elementary step CH₃CH₂I* → C₂H₅* + I* on CH₃-covered Ru(0001) with 5.9 preadsorbed CH₃ per nm², supercell area of 1.02 nm² by r2SCAN+rVV10//rev-vdW-DF2 (remark: the same calculation in rev-vdW-DF2 missed its lab check on clean surfaces' barriers; any barrier to entering the layer is left out) => transition-state energy referenced to the vapor-phase reactant -0.86 eV
gas-phase abstraction Sc(Me-amd)Cp2 + OH → Sc(CH3NC(CH2)NCH3)Cp2 + H2O, Me-amd: N,N'-dimethylacetamidinate by r2SCAN-D4//ωB97X-D3(BJ) (remark: the same calculation in ωB97M-V missed its lab check on transition metals' reaction enthalpies) => H(products) − H(reactants) at 298 K -99.9 kJ mol⁻¹
α-cristobalite SiO₂(101) surface with 4.9 single silanol groups per nm², band of the rock of CH3 bonded to C (mixed with the C-C stretch of CH3 bonded to C; rock of CH2 bonded to C and N; the 2nd highest in wavenumber of 7 such; 6 modes per cell) at the reacting site after the step O-H* + Hf(NEt2)4 → O-Hf(NEt2)3* + HNEt2, 1.6 nm² surface cell by PBEsol (remark: not checked against measurements; the product may have lower forms) => infrared band strength per cell for out-of-plane polarisation 56 km/mol
cubic rocksalt (B1) ZnO with lithium and scandium substituting 8.33% and 8.33% of the cations, respectively, no applied stress, one SQS realization with cell contents Zn₄₀Li₄Sc₄O₄₈ by r2SCAN+rVV10 (remark: not checked against measurements) => lattice constant a 4.262 angstrom
interstitially incorporated Ge in amorphous TiN, relaxation started from the biggest holes in the network, averaged over sites by PBEsol on r2SCAN geometries (remark: not checked against measurements; a learned potential made the glass; the glass settled further at some sites) => incorporation energy with respect to bulk Ge 0.83 eV
O vacancy with added H near the amorphous ZrO₂/amorphous Al₂O₃ interface, 0.6 Å from interface 1 on the amorphous ZrO₂ side by HSE06 (remark: one site in one model; not checked against measurements) => E_b(H) at constant q = 0 (vs. free H atom, E_b > 0 means bound) 2.72 eV, dissociation energy for release of a free H atom, E_F = E_CBM of a-ZrO₂ 3.05 eV
C in Fd-3m, Al on C's site next to Mg on C's site, charge 0, spin 1/2, about Cs symmetry, nucleus: C with 4 C at 1.51 to 1.55 Å, 1.51 Å from the atom with the most spin, mean of 2 alike by DD-PBE0 on HSE06 geometries => carbon-13 contact hyperfine coupling -7.80 MHz, dipolar part of the ¹³C hyperfine interaction, (A∥ − A_iso)/2 1.01 MHz, net spin within the atom's Voronoi cell 0.001 electrons
gaseous Mo(PhEt)2, name: bis(ethylbenzene)molybdenum by G0W0@ωB97X-D3(BJ)//ωB97X-D3(BJ) (remark: not checked against measurements) => binding energy of occupied level 19 counted down from the HOMO, degenerate levels counted once 19.4 eV, binding energy of occupied level 20 counted down from the HOMO, degenerate levels counted once 20.5 eV, binding energy of occupied level 21 counted down from the HOMO, degenerate levels counted once 23.0 eV, binding energy of occupied level 22 counted down from the HOMO, degenerate levels counted once 23.4 eV, binding energy of occupied level 23 counted down from the HOMO, degenerate levels counted once 24.5 eV, binding energy of occupied level 24 counted down from the HOMO, degenerate levels counted once 26.1 eV
a-SiOCN (11 at.% H, Si₄₀O₄₀N₁₈C₁₀H₁₄ supercell), reaction Si-O + H2S → Si-SH + H-O of one molecule with one Si-O bond, at one 1.66 Å bond picked as typical, with the attacked Si bonded to 2 O, 1 N and 1 C, and the leaving O to 2 Si at an angle of 120° to the bond, in the product by r2SCAN+rVV10 (remark: the glass is a bond-switching model; the attacked bond doesn't fully break) => distance between the attacked Si and the leaving O 1.88 angstrom, r(Si_attacked–S_molecule) 2.30 angstrom, d(S_molecule–H_transferred) 2.53 angstrom, distance of the transferred hydrogen atom from the leaving oxygen atom 0.98 angstrom
Ga-site-doped GaN (P63mc, [Mn]/([Mn]+[Ga]) = 2.78%, N_Mn = 1.2×10²¹ cm⁻³), neutral dopants in a periodic supercell, lattice constants fixed at the undoped r2SCAN values, 3m site symmetry, without SOC by LAK on r2SCAN geometries (remark: not checked against measurements) => theoretical mean energy of the majority-spin in-gap impurity band above the valence band maximum 1.07 eV, theoretical offset from the valence band maximum to the bottom of the majority-spin in-gap dopant band 0.85 eV, theoretical in-gap IB maximum, E_max − E_v (majority spin) 1.34 eV, filling fraction of the dopant-induced majority-spin band in the gap 67 %, degree of localisation on Mn of the majority-spin impurity band in the gap 54 %, contribution from the neighbours of Mn to the impurity band in the band gap (majority spin) 28 %
C_O with added H near the a-Al₂O₃/a-InGaZnO₄ interface, 3.5 Å from interface 2 on the amorphous InGaZnO₄ side by HSE06 (remark: one site in one model; one charge is only metastable; the glass itself may hold the carrier; includes a wider rearrangement of the stack; an unsure charge correction; this method missed its lab check) => E_t − E_v (+3/+2), a-InGaZnO₄ 2.94 eV
interstitial H near the interface of Si3N4 on Si(111), 2.4 Å into the Si from interface 1, bonded to 1 Si at charge +1, bonded to 1 Si at charge -1 by TASK (remark: one site in one model; a metastable level in HSE06; the same calculation in HSE06 missed its lab check) => 0/-1 CTL with respect to the VBM of Si 0.78 eV
H2O adsorbed on Rh(111) precovered with 1.9 (MeCp) per nm², 1.57 nm² cell by r2SCAN+rVV10//rev-vdW-DF2 (remark: the same calculation in rev-vdW-DF2 missed its lab check on clean surfaces; the slab's lower magnetic state isn't used) => adsorption energy ΔE_ads (exothermic negative) -0.48 eV
the aqueous cleavage of the Ge-O bond of Ge(OH)3-OSiH3 (a cluster model of SiGe's oxide) by HF2⁻, no further explicit waters, etchant at 1 mol/L, associative path by ωB97M-V/SMD//B3LYP-D4 (remark: this method missed its lab check; with so few waters the barrier may be far off) => Gibbs free energy barrier at 25 °C (largest rise from the reactants or any preceding minimum) 29.9 kJ mol⁻¹, lg(k/s⁻¹) per bond from Eyring theory at 25 °C and c(etchant) = 1 mol/L 7.6, per-bond log_10(k_TST/L mol⁻¹ s⁻¹) at 25 °C in the dilute limit 9.0
α-Al₂O₃ in R3̄c, Zn–Ge defect pair (Zn(Al)–Ge(Al)), charge -1, spin 1/2, about C3 symmetry, nucleus: Al with 6 O at 1.85 to 2.00 Å, 3.56 Å from the atom with the most spin, mean of 3 alike by r2SCAN on HSE06 geometries (remark: this charge is never the stable one; the isotropic part lacks core polarization) => ²⁷Al isotropic hyperfine coupling constant 3.74 MHz, b(²⁷Al) = (A_∥ − A_iso)/2 0.69 MHz
RuTi in Pm3̄m, vacancy-mediated Re diffusion, on the Ru sublattice, in a pair with one Ru vacancy by RPBE on r2SCAN geometries (remark: not checked against measurements) => binding energy of the solute–vacancy pair (positive values mean binding) -0.02 eV
AlH(CH₃)₂ on Al₃Ti(110) with Al termination and an I precoverage of 6.4 per nm², supercell area of 1.4 nm² by RPBE//rev-vdW-DF2 (remark: the same calculation in rev-vdW-DF2 missed its lab check on clean surfaces; the surface itself rearranges; the layer rearranges into a lower form than its reference; an adsorbed state may be short-lived; the layer has a lower arrangement that the search missed; it binds differently on the clean surface) => weakening of adsorption relative to the clean surface (positive if weaker) 0.86 eV
the gas-phase protolysis SiCl2(NH2)2 + NH3 → SiCl(NH2)3 + HCl by CCSD(T)//ωB97X-D3(BJ) (remark: the same calculation in ωB97M-V missed its lab check on activation energies; the saddle lies below the separated products) => singlet TS enthalpy relative to isolated reactants (T = 298 K) 10.6 kJ mol⁻¹
Y,P-codoped polar orthorhombic HfO₂ (Pca2₁) with 3.12% Y and 3.12% P on the cation sites, zero pressure, single Hf₃₀YPO₆₄ SQS realization, lowest switching path found with all atoms free to move independently, 32 f.u. by HSE06 on r2SCAN+rVV10 geometries (remark: not checked against measurements; its saddle is one of uniform reversal) => polarization switching barrier 25.9 meV per formula unit
Re on Zr's site in amorphous Ru50Zr50, mean over sites by r2SCAN (remark: not checked against measurements; a learned potential made the glass; only 1 site gave a value) => substitutional formation energy referenced to bulk Re and bulk Zr 1.99 eV
a free-standing (001) film of 6 cation layers cut from monoclinic (P21/c) HfO2, 2×1 cell, bare, doped with 1 Be for Hf and 1 O vacancy per 53 Å² cell, dopants in the outermost cation layer by LDA on r2SCAN+rVV10 geometries (remark: not checked against measurements) => solution energy per beryllium atom from wurtzite BeO, releasing monoclinic HfO₂ 0.434 eV per Be, doping-induced change in the vacuum level difference (dopant-side surface minus opposite surface) -0.19 eV
a-InGaZnO₄ with OH coverage of 6.9 nm⁻², C atom (in C4H13N2OZr; bonded to 3 H and N; one of 4 alike) of the adsorbed product of the step O-Zr(NMe2)3* + H2O → O-Zr(NMe2)2(OH)* + HNMe2 (earlier: Zr(NMe2)4 binds at O-H and loses NMe2 as HNMe2), θ = 0.86 nm⁻² by r2SCAN+rVV10 (remark: one small patch, and a learned potential made the glass; the surface is metastable, as it has a lower form; the product may have lower forms) => minimum bond distance r_min(C–H) 1.09 angstrom, longest C–H bond length 1.10 angstrom, d_C-N 1.45 angstrom, Δz above the uppermost heavy atom of the adsorbate-free surface 2.8 angstrom
one oxygen atom introduced into the amorphous Ti₄₇N₃₃O₂₀ structure, averaged over supercells, no ZPE correction by RPBE on rescaled r2SCAN geometries (remark: not checked against measurements; the glass itself settled at a site, which makes this unsure; a cell of the glass isn't fully settled; a most stable site has a host atom moved to another place, and a lower one may have been missed; a learned potential made the glass) => energy of solution per solute atom at the most favorable site with respect to gas-phase triplet O₂ -4.17 eV
non-crystalline In-Zn oxide of metal composition In:Zn = 5:1, O atom (bonded to 4 In; 3.43 Å from the defect) at an O vacancy with one H 3.4 Å away (charge -1; as H on metal; the missing O was bonded to 3 In and 1 Zn; the metals nearest to the vacant site are In at 1.7 Å, In at 2.0 Å, In at 2.4 Å, In at 2.5 Å and Zn at 3.7 Å) by HSE06 on r2SCAN geometries (remark: such values missed their lab check; a learned potential made the glass; the structure isn't a minimum in HSE06; it may ionize in a larger cell; metals trap two of the electrons, and in HSE06 such forms are almost never as stable as charge +1) => ¹⁷O quadrupolar coupling constant C_Q 0.96 MHz
intermediate in the aqueous oxidation of the Si-H bond of SiH2(SiH3)-H (a cluster model of silicon) by H2O2 with HF, 3 further explicit waters, etchant at 1 mol/L, its parts already together, multistep oxidation; at this point: adduct by ωB97M-V/SMD//B3LYP-D4 => Wiberg bond order between the central Si and the leaving H 0.72, IAO atomic charge at the Si centre 0.58 e, q_IAO(leaving H) -0.29 e, Si-F Wiberg bond order (new bond) 0.28
nitrided SiO2 on Si(001), regular Si-Si bond with added H and OH (charge 0; 1.0 Å into the Si from the interface; nearest its centre are O at 1.0 Å, H at 1.4 Å and Si at 1.5 Å) in a stack by PBEsol on HSE06 geometries (remark: atoms' shifts narrowly missed their lab check; one small model of the interface) => defect-induced initial-state Si 2p CLS of a single atom at 3.0 Å from the centre of the defect 0.04 eV, defect-induced initial-state Si 2p CLS of a single atom at 3.5 Å from the centre of the defect 0.08 eV, defect-induced initial-state N 1s CLS of a single atom at 3.5 Å from the centre of the defect -0.04 eV, initial-state contribution to the defect-induced Si 2p binding-energy shift ΔE_B of an individual atom 3.7 Å from the defect center (algebraically lower of 2 distinct shifts at that distance) -0.08 eV, defect-induced initial-state Si 2p binding-energy shift for one atom 3.7 Å from the defect center (higher-valued of 2 site types at that distance) 0.17 eV, defect-induced initial-state Si 2p CLS of a single atom at 3.8 Å from the centre of the defect 0.01 eV
HNMe2 adsorbed on AlN(0001), with three F for every four top Al atoms, molecular adsorption, coverage 1.00 nm⁻² by r2SCAN+rVV10 (remark: not checked against measurements; the slab has an unscreened polarization field; a bond of the surface opens) => adsorbate binding energy E_b (more negative = stronger binding) -2.65 eV
3C-SiC in F-43m, Ag on Si's site, 3C polytype, charge -1, spin 1, about C3v symmetry, nucleus: C with 3 Si at 1.81 Å and 1 Ag at 2.12 Å, 3.52 Å from the atom with the most spin by r2SCAN on HSE06 geometries (remark: in a test radical the isotropic part was over 25% off the all-electron value) => carbon-13 contact hyperfine coupling -1.17 MHz, dipolar part of the ¹³C hyperfine interaction, (A∥ − A_iso)/2 -0.86 MHz
W in Im-3m, ordered alloy with Sn on 1 of 16 W sites, neutral W15Sn cell of symmetry Pm-3m, in tension along [100], other stresses relaxed by r2SCAN (remark: not checked against measurements; earlier instabilities weren't tested) => ideal tensile strength σ_ideal at the first Cauchy stress maximum 24.8 GPa, engineering strain at the peak of the tensile stress–strain curve 15 %, solute-induced relative change in the host's ideal strength in tension -23.4 %
W₂C in P3̄1m, substitutional Be impurity at the C site (Be(C)), lowest-energy inequivalent site by PBEsol on r2SCAN geometries (remark: not checked against measurements) => Be impurity formation energy, referenced to bulk Be and diamond 1.75 eV
HfO₂ in Pca2₁, substitutional Ta impurity at the Hf site (Ta(Hf)), net charge -1, spin quantum number 1, approx. C1 local symmetry by PBEsol on HSE06 geometries (remark: the electron may be partly the host's own) => total spin population on the Hf atoms 0.31 electrons, total spin population on the O atoms 0.56 electrons, total spin population on the Ta atoms 1.13 electrons
A-La₂O₃, vacancy–Hf defect pair (Va(La)–Hf(La)), charge -3, spin 1/2, about C1 symmetry, nucleus: La with 7 O at 2.33 to 2.75 Å, 6.8 Å from the atom with the most spin by PBEsol on HSE06 geometries (remark: not fully relaxed; probably depends on the cell's size; the isotropic part lacks core polarization) => isotropic part of the ¹³⁹La hyperfine tensor 15.0 MHz, lanthanum-139 axial hyperfine parameter b (with A∥ = a + 2b) -0.29 MHz